Computed values

1. Mg3RhPt2In3 in #189, (10-10)-oriented surface, 13.3 Å film: DFT (PBEsol) mean distance to the nearest neighbour 2.710 Å, distance between the film's outermost nuclei 11.56 Å, shortest distance between two atoms 2.654 Å
2. Mg2Ti4CN in #164, (11-20)-oriented surface, 4.6 Å film: r2SCAN meta-GGA mean distance to the nearest neighbour 2.247 Å, distance between the film's outermost nuclei 3.072 Å, shortest distance between two atoms 1.923 Å